DFT results

Calculations on PtGe$_{2}$Te$_{2}$S$_{2}$ [C2/m, #12] with r2SCAN+rVV10 yield a 5d orbital population per Pt atom (occupied states) of 8.8, a centre of gravity of the occupied Pt 5d states with respect to the top of the valence band of -4.51 eV, a 4s orbital population per Ge atom (occupied states) of 1.5, a centre of gravity of the occupied Ge 4s states with respect to the top of the valence band of -8.93 eV, a 4p orbital population per Ge atom (occupied states) of 2.3 and a 5s orbital population per Te atom (occupied states) of 1.8.
With r2SCAN, we obtain for Ir2AuBe3 [P4/mmm] a bare intraband plasma frequency ħω_p of 6.63 eV, a lowest of the three principal unscreened plasma energies of 5.33 eV, a lowest-energy plasmon of 23.34 eV, a plasmonic quality factor −ε$_{1}$/ε$_{2}$ at 633 nm of 0.35, a solar-weighted absorptance of an optically thick sample of 37 % and a fraction of daylight transmitted by a 10-nm-thick film of 38 %.
With r2SCAN, we obtain for Mo$_{2}$W$_{5}$V$_{5}$ [C2/m, #12] a V$_{zz}$ at the Mo nucleus of 0.74 ×10²¹ V/m², a η$_{Q}$(Mo) of 0.22, a Mo quadrupolar coupling constant C$_{Q}$ (absolute value) of 0.392 MHz and a highest pure quadrupole resonance frequency of molybdenum of 0.116 MHz.
Calculations on PdCdNa$_{2}$F$_{6}$ [P2$_{1}$/c, #14] with r2SCAN yield an average Bader volume per Na atom of 8.5 Å^3, an average Bader volume per Cd atom of 15.0 Å^3, an average Bader volume per Pd atom of 19.0 Å^3 and an average Bader volume per F atom of 15.4 Å^3.
With r2SCAN+SOC, we obtain for KH$_{4}$Cl$_{5}$ [I4$_{1}$/a, #88] a r2SCAN band gap with spin-orbit coupling of 6.34 eV.
Calculations on Ti2CrB2 [P4/mbm] with r2SCAN yield a bulk resistivity times mean free path along the axis where the product is largest of 26.4 ×10⁻¹⁶ Ω m².
Calculations on Y4ScAs5 [I4/m] with r2SCAN (remark: metallic, and in good metals electrons carry most of the heat) yield a B/G of 1.45, a compressional wave velocity of 5.43 km s⁻¹, a v$_{t}$ of 3.25 km s⁻¹, an average sound speed v$_{avg}$ of 3.60 km s⁻¹, a Θ$_{D}$ of 372 K and a minimal lattice thermal conductivity (k$_{min}$) of 0.80 W/m-K.
With r2SCAN, we obtain for CuNiSr$_{2}$Ge$_{4}$ [Amm2, #38] an optical reflectivity R at 450 nm of 43 %, an optical reflectivity R at 550 nm of 39 %, an optical reflectivity R at 633 nm of 46 % and an optical reflectivity R at 650 nm of 45 %.
Calculations on AgNiSb$_{4}$ [P2$_{1}$/c, #14] with r2SCAN yield an energy width ΔE of the hyperbolic window of 0.00 eV and an avg. Im ε$_{inter}$ for λ from 800 to 2500 nm of 53.
With r2SCAN, we obtain for Tc$_{3}$Nb$_{2}$Zr [P4/mmm, #123] a volume-normalized absorption cross section of a small nanosphere in water (400–700 nm) of 7.1 μm²/μm³ and a volume-normalized absorption cross section of a small nanosphere in water (700–1350 nm) of 4.2 μm²/μm³.
Calculations on Zn$_{5}$Ni$_{6}$Mg [Immm, #71] with r2SCAN yield a mean Bader charge on magnesium atoms of 1.58 e, a mean Bader charge on nickel atoms of -0.39 e and a mean Bader charge on zinc atoms of 0.15 e.
Calculations on TiV2Se4 [Fdd2] with r2SCAN yield a distance to the convex hull of 21 meV atom⁻¹, a cohesive energy per atom of 4.60 eV/atom and a ρ of 5.49 g/cm³.
Calculations on Fe$_{4}$NbY [F-43m, #216] with r2SCAN yield a magnetic polarization J of 0.92 T and a DOS spin polarization at E$_{F}$ of 12 %.
Calculations on MnHgIO$_{6}$ [C2, #5] with r2SCAN yield a density of states at the Fermi energy of 0.092 per eV per atom.
With r2SCAN+rVV10, we obtain for CuY$_{6}$Sb$_{2}$ [P-62m, #189] a total m$_{s}$ (with SOC) of 5.31 μB per formula unit.
Calculations on Sn$_{2}$Ni$_{8}$CoS$_{2}$ [I-4m2, #119] with r2SCAN yield a minimum Ni–S interatomic distance of 2.21 Å, a minimum Co–S interatomic distance of 2.24 Å, a d$_{NN}$(Ni–Ni) of 2.58 Å and a minimum Ni–Sn interatomic distance of 2.59 Å.
With r2SCAN, we obtain for Co$_{2}$CaSiC [Cmcm, #63] a ΔE$_{f}$ of -0.29 eV/atom.
With r2SCAN, we obtain for KNa11 [P6/mmm] a ΔE$_{f}$ of 0.01 eV/atom.
Calculations on Au$_{5}$Pt$_{2}$Ba$_{4}$ [P2/m, #10] with r2SCAN yield a calculated E$_{g}$ of 0.00 eV.
With r2SCAN, we obtain for Al$_{4}$InPd$_{5}$ [P4/mmm, #123] a ΔE$_{f}$ of -0.83 eV/atom.
With r2SCAN, we obtain for Sn$_{3}$Ca$_{5}$F [I4/mcm, #140] a magnetic polarization J of 0.030 T and a DOS spin polarization at E$_{F}$ of -23 %.
Calculations on Li$_{3}$ScB$_{2}$O$_{6}$ [P2$_{1}$/c, #14] with r2SCAN yield a stiffness coefficient c$_{11}$ of 234 GPa, a stiffness coefficient c$_{12}$ of 46.7 GPa, a stiffness coefficient c$_{13}$ of 46.0 GPa, a stiffness coefficient c$_{22}$ of 146 GPa, a stiffness coefficient c$_{23}$ of 73.5 GPa and a stiffness coefficient c$_{33}$ of 187 GPa.
With r2SCAN+rVV10, we obtain for ReH$_{2}$Cl$_{6}$ [C2/c, #15] a calculated E$_{g}$ of 1.54 eV.
Calculations on Zn$_{3}$PtY [Cmcm, #63] with r2SCAN yield an optical reflectivity R at 450 nm of 44 %, an optical reflectivity R at 550 nm of 67 %, an optical reflectivity R at 633 nm of 74 % and an optical reflectivity R at 650 nm of 75 %.